DFT results

crystal; symmetry; system; theory; remark; result
zinc-blende GaP; F-43m; Se substituting for Ga, 1 in 16; r2SCAN+D3(BJ); -; "net spin moment of the cell 1 μB; largest spin moment on one atom 0.308 μB"
Ni2CoRu3Fe; Amm2; -; GGA-PBEsol; doubtful; formation energy 0.12 eV/atom
Ga2Cu2ScMg(11-20); P-3m1; 10.6-Å-thick slab; HSE; -; work function 4.17 eV
Sc2Rh4Pt2B; I4/mmm; (101) surface, 4.6 Å film; r²SCAN; -; "mean distance to the nearest neighbour 2.216 Å; distance between the film's outermost nuclei 2.381 Å; shortest distance between two atoms 2.050 Å"
TiRu5Si4; P4/mmm; (110) surface, 4.2 Å film; r2SCAN+SOC; -; work function 4.63 eV
Zr2In; C2/m; (001) surface, 13.8 Å film; HSE; doubtful: it includes the strain energy of another functional's geometry; surface energy 1.56 J/m2
Ge10SiC; Cm; -; r²SCAN; -; "lattice constant a 14.39 Å; lattice constant b 3.856 Å; lattice constant c 9.251 Å"
AlSiO3(10-10); P-31m; 12.3-Å-thick slab; vdW-DF3-opt2; -; ionization potential 6.11 eV
half-Heusler PtTiGe; F-43m; point defect Mo_{Ge}, 1 in every 8 substituted; PBEsol+SOC; -; "calculated widest gap near the Fermi level 0.206 eV; calculated gap between filled and empty levels 0.206 eV"
AlGa3As2Sb2; Cmm2; point defect B_{Al}, 1 in every 4 substituted; DD-r2SCANH; -; "calculated widest gap near the Fermi level 0.819 eV; calculated gap between filled and empty levels 0.819 eV"
MoCu2Te4; I-4; neutral point defect V_{Cu}, vs. pure elements, 35 atoms/cell; rVV10; doubtful; formation energy 0.75 eV
Ga5InAsSb5; P3m1; neutral point defect Sb_{Ga} (site 5 of 5), vs. pure elements, 36 atoms/cell; GGA-PBEsol; -; formation energy 1.73 eV
CuAg7; I4/mmm; neutral point defect O_{i}, calculated in a cell of 32 atoms; HISS; -; density of states within about 0.4 eV of the Fermi level 0.218 states/eV per atom
ZnCoRhTi; F-43m; neutral point defect Co_{Zn}, calculated in a cell of 32 atoms; optB86b-vdW; -; "density of states within about 0.4 eV of the Fermi level 0.467 states/eV per atom; spin polarisation near the Fermi level -22.31 %; net spin moment of the cell 2.575 μB; largest spin moment on one atom 1.659 μB"
Y5Ge3; P63/mcm; point defect Au_{Ge}, 1 in every 12 substituted; r²SCAN; -; substitution energy 0.93 eV
Bi2S2Se; R-3m; -; PBEsol+D3(BJ); doubtful; hole mass (harmonic mean over directions) 0.576 m_e
Ni2Cu4Al; R3m; -; LDA; doubtful; spin polarisation near the Fermi level -16.19 %
AlZrSr2O6; Fm-3m; vanadium incorporated on the zirconium sublattice, 1 in every 4 substituted; GGA-PBEsol; -; density of states within about 0.4 eV of the Fermi level 0.404 states/eV per atom
Mg2MnSe3; Cm; neutral Mn vacancy, 30-atom cell; r²SCAN; not the ground state; "calculated widest gap near the Fermi level 1.982 eV; calculated gap between filled and empty levels 0.000 eV"
NiLuLiGe(110); F-43m; 6.5-Å-thick slab; r²SCAN; -; work function 2.77 eV
Ta9Nb2; C2/m; (110) surface, 8.9 Å film; HSE; doubtful: it includes the strain energy of another functional's geometry; surface energy 2.74 J/m2
Zn4Au2Mg3; C2/m; -; HSE; -; density of states within about 0.4 eV of the Fermi level 0.270 states/eV per atom
Mo2CeCSi2; P4/mmm; point defect As_{Si}, 1 in every 8 substituted; r2SCAN+D3(BJ)-ATM; -; density of states within about 0.4 eV of the Fermi level 1.221 states/eV per atom
ScNa3F6(001); P21/c; 8.1-Å-thick slab; HISS; -; electron affinity 0.76 eV